Simulation summary

Formula; Symmetry; Theory; Net magnetic moment [μB/atom]
orthorhombic Sc₅Co₆Al; Cmmm; r²SCAN; 0.00